Simulation summary

Q: What does CCSD(T)//ωB97X-D3(BJ) give for the gas-phase ion-pair formation e⁻ + B(OEt)2 → B(OEt)⁻ (as loosely held pieces) + OEt⁺ (rearranged) + e⁻ (remark: not checked against measurements)?
A: The thermochemical threshold E_th(0 K) is 9.02 eV.

Q: What does rev-vdW-DF2//r2SCAN+rVV10 give for the reaction O-H* + Ru(dmpd)2 → O-Ru(dmpd)* + Hdmpd (Ru(dmpd)2 = bis(2,4-dimethylpentadienyl)ruthenium) on amorphous SiO2 with 4.1 OH/nm² (1.45 nm² periodic slab model) (remark: r2SCAN+rVV10 missed its lab check on barriers; a higher saddle may lie on the way; a lower path may exist; one patch of a glass that a learned potential made; the saddle may be that of another motion; the slab has a lower form)?
A: The energy barrier with respect to the adsorbed state is 1.32 eV and the ΔE‡ relative to the separated reactants is 0.18 eV.

Q: What does binary-encounter-Bethe (BEB) theory on Hartree-Fock orbitals with an ωB97M-V threshold give for gaseous Ni(PF3)4 (name: tetrakis(trifluorophosphine)nickel) (remark: not checked against measurements; its ionization threshold is unsure; Hartree-Fock's electronic state may differ from DFT's)?
A: The electron-impact ionisation rate coefficient for Maxwellian electrons at kT = 2 eV is 2.2e-16 m³/s, the electron-impact ionisation rate coefficient for Maxwellian electrons at kT = 3 eV is 1.6e-15 m³/s, the electron-impact ionisation rate coefficient for Maxwellian electrons at kT = 5 eV is 1.2e-14 m³/s and the electron-impact ionisation rate coefficient for Maxwellian electrons at kT = 10 eV is 8.5e-14 m³/s.

Task: estimate the r2SCAN-D4//PBE0-D3(BJ) result for the gas-phase reaction SiH3(CH2SiMe3) → SiH2 + SiMe4.
Answer: reaction enthalpy ΔH_r at T = 298 K 251.2 kJ/mol

Q: What does optB88-vdW//rev-vdW-DF2 give for the reaction CH3C(CH2)(CH3)N* → CH3C(CH3)N* + CH2* on W(110) (remark: the same calculation in rev-vdW-DF2 missed its lab check)?
A: The activation energy from the adsorbed reactant is 0.59 eV.

Q: What does B3LYP-D4/C-PCM give for the second transition state in the aqueous cleavage of the Si-C bond of Si(OH)3-CH(SiH3)2 (a cluster model of SiC or SiCO) by OH⁻ (3 further explicit waters, etchant at 1 mol/L, associative path; at this point: Si-C breaks and H transfer)?
A: The Si-C bond distance (bond to the leaving group) is 2.699 Å and the absolute value of the imaginary frequency is 141 cm-1.

Q: What does ωB97M-V/SMD//B3LYP-D4 with no outer waters give for aqueous [Al(C2HO4)(H2O)4]²⁺ (octahedral, singlet, ligand bound by 2 carboxyl O, protonated at carboxyl O; ligand, in any protonation state: oxalate)?
A: The lowest Al–O(carboxyl) Wiberg bond index is 0.33, the WBI_max for Al–O(carboxyl) is 0.41, the smallest WBI between Al and a coordinated water molecule is 0.37 and the max Wiberg BO for Al–aqua bonds is 0.38.

Task: estimate the HSE06 on r2SCAN geometries result for an H atom (of a hydroxyl; nearest O at 1.010 and 1.62 Å; its O has Ga at 1.88 Å (which has 4 O), Zn at 2.05 Å (5 O), Zn at 2.24 Å (5 O)) at interstitial H (charge +1; as a hydroxyl; nearest metals Zn at 2.3 Å, Ga at 2.4 Å, Ga at 2.7 Å, Zn at 2.8 Å and Zn at 3.2 Å) in a-In–Ga–Zn–O with cation ratio In:Ga:Zn = 1:1:4 (remark: such values missed their lab check, which had only other elements; a learned potential made the glass; includes a lasting rearrangement of the glass).
Answer: quadrupolar coupling C_Q(²H) 0.174 MHz and quadrupolar asymmetry parameter η_Q 0.10

Q: What does binary-encounter-Bethe (BEB) theory on Hartree-Fock orbitals with an ωB97M-V threshold give for gaseous TiHF2 (name: difluorohydridotitanium) (remark: not checked against measurements; Hartree-Fock's electronic state may differ from DFT's)?
A: The total cross section for ionization by electron impact at 70 eV is 5.24 Å², the total cross section for ionization by electron impact at 100 eV is 5.47 Å², the total cross section for ionization by electron impact at 200 eV is 4.88 Å², the total cross section for ionization by electron impact at 500 eV is 3.18 Å² and the total cross section for ionization by electron impact at 1000 eV is 2.01 Å².

Task: estimate the LAK on r2SCAN geometries result for an In atom (bonded to 5 O and 1 H; to 6 O without the defect; 2.13 Å from the defect) at an O vacancy holding one H (charge +1; as H on metal; the missing O was bonded to 1 In, 1 Ga and 1 Zn; nearest metals Ga at 1.8 Å, Zn at 1.9 Å, In at 2.2 Å, Zn at 3.2 Å and Ga at 3.2 Å) in a-InGaZnO4 (cooling rate 270 K/ps) (remark: such values missed their lab check, which had only other elements; a learned potential made the glass).
Answer: ¹¹⁵In quadrupolar coupling constant C_Q 204 MHz

Q: What does optB88-vdW//rev-vdW-DF2 give for the reaction MoCp2Cl2* + Al(CH3)2* → MoCp2Cl* + Al(CH3)2Cl* on Mo(110) (remark: the same calculation in rev-vdW-DF2 missed its lab check; only an estimate, as no saddle converged)?
A: The E_TS − E_IS, with the reactants adsorbed separately as the initial state is 1.09 eV.

Q: What does RPBE + transition-state theory with r2SCAN vibrations give for interstitial Ni in Ni2Al3 [P-3m1] (remark: the same calculation in r2SCAN missed its lab check on diffusion in compounds)?
A: The base-10 logarithm of the point-defect diffusivity (cm²/s) at 300 °C for migration within the basal plane is -21.1.